bare Ru(0001), surface Ru atom (bonded to 9 Ru, and to Ga of the adsorbate; level with the adsorbate-free surface's top heavy atom; one of 3 alike) beside reacted GaMe3 (split into CH3Ga (on Ru) and 2 × CH3 (on Ru)), coverage 0.99 per nm²
functional: PBEsol ΔSCF on r2SCAN+rVV10 geometries
remark: its lab check passed, but had no case like this; other products may be lower
core-level Ru 3d5/2 binding energy (from the Fermi level, calibrated to one measured line): 279.62 eV
core-level Ru 3d5/2 binding-energy shift (relative to the substrate's own line): -0.37 eV